Calculated properties

We ran DFT (PBEsol) on NaCaNi2H6 in Fm-3m and found that its phonon-limited resistivity at 300 K is 2.0 μΩ cm.

We ran r2SCAN meta-GGA on Ti3SiC2 in P63/mmc and found that its phonon-limited resistivity at 300 K is 19.0 μΩ cm. When Ti3SiC2 (P63/mmc) is measured, the resistivity is 22 μΩ cm.

When VMo2 in P-3m1 is calculated with DFT (PBEsol), the phonon-limited resistivity at 300 K is 4.9 μΩ cm.

We ran r2SCAN meta-GGA on Y2Cu9Zn8 in R-3m and found that its phonon-limited resistivity at 300 K is 23.8 μΩ cm.

When ScTiBe10 in P6/mmm is calculated with r2SCAN meta-GGA, the phonon-limited resistivity at 300 K is 21.6 μΩ cm.

When Sc3B3N in P-3m1 is calculated with DFT (PBEsol), the phonon-limited resistivity at 300 K is 15.9 μΩ cm.

When LaNiC2 in Amm2 is calculated with r2SCAN meta-GGA, the phonon-limited resistivity at 300 K is 79.2 μΩ cm.

We ran r2SCAN meta-GGA on CaTaN2 in R-3m and found that its phonon-limited resistivity at 300 K is 63.3 μΩ cm.

When Au4Be3 in I4/mmm is calculated with DFT (PBEsol), the phonon-limited resistivity at 300 K is 9.6 μΩ cm.

We ran r2SCAN meta-GGA on monoclinic V6C5 in C2/m and found that its phonon-limited resistivity at 300 K is 30.5 μΩ cm.

We ran r2SCAN meta-GGA on Hf2TiC3 in P-3m1 and found that its phonon-limited resistivity at 300 K is 14.2 μΩ cm.

We ran r2SCAN meta-GGA on HfBi in P4/nmm and found that its phonon-limited resistivity at 300 K is 29.5 μΩ cm.

When HfPd2Ag3 in P4/nmm is calculated with r2SCAN meta-GGA, the phonon-limited resistivity at 300 K is 15.2 μΩ cm.

We ran r2SCAN meta-GGA on TmOs2Si2 in I4/mmm and found that its phonon-limited resistivity at 300 K is 19.6 μΩ cm.

When NiCuBe2 in Fm-3m is calculated with r2SCAN meta-GGA, the phonon-limited resistivity at 300 K is 5.3 μΩ cm.

When PtSi2 in Fm-3m is calculated with r2SCAN meta-GGA, the phonon-limited resistivity at 300 K is 21.2 μΩ cm.